According to r2SCAN, an In atom (bonded to 6 O at 2.08 to 2.45 Å) in amorphous InGaZnO₄ with a low mass density of 5.53 g cm⁻³ (defect-free, quenched sample 2) (remark: such values missed their lab check, which had only other elements; a learned potential made the glass) has a ¹¹⁵In quadrupolar coupling constant C_Q of 248 MHz and an EFG asymmetry parameter η of 0.79.